Simulation summary

Ta2MoB2 (space group P4/mbm) by PBEsol, quasi-harmonic to first order -> α_a at room temperature (PBEsol) 4.8 10⁻⁶/K, PBEsol linear thermal expansion coefficient along the b axis at room temperature 4.8 10⁻⁶/K, PBEsol thermal expansion coefficient of lattice parameter c at room temperature 4.7 10⁻⁶/K